Computed values

| crystal | symmetry | system | theory | remark | kink formation energy (of one of its two sorts of kink) [meV] |
|---|---|---|---|---|---|
| Mo | #229 | kink site on a step edge running along [1-11] on the (110) face, non-reconstructed (11 7 -2) vicinal model, 7.2 Å between kinks, 8.6 Å terraces | GGA-PBEsol | not checked against measurements; depends on the convention for the step's length, here its perpendicular projection | 392 |